Pt4NiAg in P4/mmm; PBEsol+SOC; magnetic moment 0.17 μB per atom
rhombohedral Y8C3N in R-3m, neutral yttrium vacancy defect (VY) (next to 2 C and 1 N), 24 atoms per supercell; GGA-PBEsol; density of states within about 0.4 eV of the Fermi level 0.814 states/eV per atom
tetragonal Pt5Ba2Si in I4mm, indium on the silicon site (InSi), sublattice concentration 1/4; PET-MAD-S 1.6 (machine-learned potential); substitution energy 1.79 eV
tetragonal MnCoCaGe2 in I-4m2, (100) face, 7.9 Å slab; GAM; density of states within about 0.2 eV of the Fermi level 0.619 states/eV per atom; spin polarisation near the Fermi level -6.28 %; largest spin moment on one atom 3.531 μB
orthorhombic ordered Mg0.5Cd0.5Te in Pmc2_1; HSE; theoretical band gap 2.36 eV
Fe6CoGe in P4/mmm, Al substituting for Co, 1 in 4; MACE-MPA-0 (machine-learned potential); substitution energy -0.95 eV
tetragonal V3Te2 in I4/mmm, nanosheet, 3-layer slab; r2SCAN+D3(BJ); density of states within about 0.2 eV of the Fermi level 0.704 states/eV per atom
FrNa2AsS4 in I-42m, (100) surface, 14.4 Å film; GGA-PBEsol; electron affinity 3.72 eV
trigonal SnHfS2Te2 in P-3m1, iodine on the sulfur site (IS), sublattice concentration 1/8; r2SCAN+rVV10; density of states within about 0.4 eV of the Fermi level 0.279 states/eV per atom
Cd4Hg2SeTe5 in P3m1, neutral Te-on-Hg antisite (next to 1 Se and 3 Te), 36-atom cell; r2SCANh; theoretical widest gap near the Fermi level 0.811 eV; theoretical gap between filled and empty levels 0.811 eV
Y6BiSe5 in C2/m, neutral Se vacancy (site 1 of 3), 36-atom cell; r2SCAN+SOC; density of states within about 0.4 eV of the Fermi level 0.472 states/eV per atom
hexagonal Ag7Au2 in P-62m, (10-10) face, 6.9 Å slab; r2SCAN+SOC (remark: doubtful: it includes the strain energy of another functional's geometry); surface energy 0.96 J/m²